Formula  Space group  Case  Method  Remark  Result
BaCa₄Cd  P4/mmm, No. 123  -1.5% equibiaxial strain in (001)  r2SCAN+D3(BJ)+SOC  doubtful  energy relative to the unstrained cell 1.711 meV/atom
half-Heusler GeHfPt  -  under uniaxial strain of +1.2% in the [001] direction  rSCAN  -  energy relative to the unstrained cell 1.075 meV/atom; uniaxial stress, positive in tension 1.512 GPa
AlGaIn₂P₄  Cm, No. 8  under biaxial strain of -3.6% in the (100) plane, other dimensions fixed  r2SCAN  -  energy relative to the unstrained cell 37.64 meV/atom; mean in-plane stress, positive in tension -7.851 GPa
normal spinel Al₂MgO₄  -  -2% equibiaxial strain in (110)  PBEsol  -  energy relative to the unstrained cell 9.856 meV/atom; mean in-plane stress, positive in tension -8.087 GPa